Calculated properties

- S substituting for Si at the tetragonal WSi₂(110)/N-terminated TiN(111) coincidence interface, 0.71 nm² of interface per solute atom, surface cell ratio 4:9, relative rotation 0.2°, residual TiN strain 1.2% / 0.4%: DFT (r2SCAN) (remark: not checked against measurements; an idealized interface, with no sites tried inside the TiN; the fracture surfaces are metastable) ΔEFS of a substitutional solute, bulk WSi₂ site to WSi₂ fracture surface (negative if bound) -4.35 eV